We ran HSE06 on rubidium cadmium chloride (space group P63/mmc) and found that its average electron effective mass is 0.40 m0.
We ran PET-OMAD-S (machine-learned potential) on InAlSb2 (space group P-4m2) and found that its wavenumber of the lowest-lying optical phonon at the Brillouin zone centre (negative if imaginary) is 41.40 cm⁻¹.
When GaIn3Sb3As (space group Pmm2) is calculated with PBEsol, the G_Hill is 22.63 GPa, the VRH Young's modulus is 58.44 GPa, the νH is 0.291, the empirical-model Hv is 3.417 GPa, the longitudinal sound velocity vl (polycrystalline) is 3.686 km s⁻¹ and the shear sound speed (polycrystalline) is 2.000 km s⁻¹.
When LaCu2BiO2Se2 (space group P4mm) ((100) in-plane biaxial strain of +0.5%) is calculated with LC-ωPBE, the calculated VBM–CBM gap is 5.39 eV.